Cu5S4Te [R3m]
functional: DFT (r2SCAN)
lowest zone-center optical phonon frequency (negative if imaginary): 34.24 cm^-1

tetragonal ordered AlP$_{0.25}$As$_{0.5}$Sb$_{0.25}$ [I$\bar{4}$2m, #121], +2% [100] uniaxial strain
functional: PET-OMat-S (machine-learned potential)
lowest zone-center optical phonon frequency (negative if imaginary): 87.16 cm^-1
Tr(κ$_{L}$)/3 at 300 K: 30.38 W/(m K)
in-plane (⊥ c) lattice thermal conductivity at 300 K: 31.59 W/(m K)
lattice thermal conductivity κ$_{L}$ along c at 300 K: 27.96 W/(m K)
mean phonon thermal conductivity κ$_{ph}$ at 300 K, excluding phonon-isotope scattering: 30.75 W/(m K)